Computed values

## a-InGaZnO₄ (cooling rate 3 K/ps), Ga atom (bonded to 5 O; 3.41 Å from the defect) at an O vacancy holding two H (charge 0; as two H on metals; the missing O was bonded to 1 In, 1 Ga and 1 Zn; nearest metals Zn at 2.1 Å, In at 2.1 Å, Zn at 2.7 Å, Ga at 3.0 Å and Ga at 3.1 Å)
r2SCAN results
remark: such values missed their lab check; a learned potential made the glass
⁷¹Ga quadrupolar coupling constant C_Q: 14.5 MHz
η (EFG): 0.44

## non-crystalline Ga₂O₃, Ga atom (bonded to 4 O; 3.27 Å from the defect) at interstitial H (charge -1; as a hydroxyl; nearest metals Ga at 2.3 Å, Ga at 2.5 Å, Ga at 2.6 Å, Ga at 2.9 Å and Ga at 3.2 Å)
LAK on r2SCAN geometries results
remark: such values missed their lab check; a learned potential made the glass; metals trap two of the electrons, and in HSE06 such forms are almost never as stable as charge +1; includes a lasting rearrangement of the glass
⁷¹Ga quadrupolar coupling constant C_Q: 22.0 MHz